At the DFT-r2SCAN level, Mn$_{2}$SbSn in #194 shows a mean atomic volume of 21.5 Å3/atom. According to DFT-r2SCAN, CaIn$_{2}$P$_{2}$ in #194 has a shear modulus of 40 GPa and an elastic modulus (E) of 98 GPa. At the r2SCAN+rVV10 level, CoKSe$_{2}$ in #122 shows a mean atomic volume of 24.7 Å3/atom. At the DFT-r2SCAN level, RuSb$_{3}$Zr$_{5}$ in #193 shows a formation energy of -0.72 eV atom⁻¹. According to DFT-r2SCAN, Ca2Bi in I4/mmm has a formation energy of -0.93 eV atom⁻¹. According to DFT-r2SCAN, FeO$_{4}$Ru in #14 has a mean atomic volume of 10.3 Å3/atom. At the r2SCAN+U level, Cs3NiCl5 in P21/m shows a formation energy of -1.86 eV atom⁻¹. According to DFT-r2SCAN, Cu$_{6}$Nb$_{7}$ in #166 has a formation energy of 0.02 eV atom⁻¹.